First-principles data

hybrid DFT (HSE06) predicts that a normal near-interfacial Si-Si bond (H added) in SiO$_2$-on-Si(001) model 3 (1.6 Å deep in Si, measured from interface 1) (remark: one site in one model; the passivant doesn't stay bonded at the defect; the defect moves or rebonds away from this site; this method missed its lab check) has an ε(+1/0) − E$_{VBM}$, Si of 0.34 eV and an ε(0/-1) − E$_{VBM}$, Si of 1.02 eV.
hybrid DFT (HSE06) predicts that interstitial H near the interfaces of the HfO$_2$/SiO$_2$ stack on Si(110) (2.7 Å into the amorphous SiO2 from interface 3, the second interface of SiO2 with HfO2, bonded to 1 O at charge +1, bonded to 2 Hf at charge -1) (remark: one site in one model; one charge is only metastable; its depth differs with its charge; this method missed its lab check) has an ε(0/-1) − E$_{VBM}$, Si of -1.50 eV, a separation of the Si conduction-band bottom from the 0/-1 charge-state transition level, E$_{CBM}$ − ε of 2.63 eV, a (0/-1) charge transition level above the a-HfO$_2$ VBM of 1.09 eV, an E$_c$ − E(0/-1), amorphous HfO$_2$ of 4.47 eV, a (0/-1) charge transition level above the a-SiO$_2$ VBM of 1.92 eV and an E$_c$ − E(0/-1), amorphous SiO$_2$ of 5.56 eV.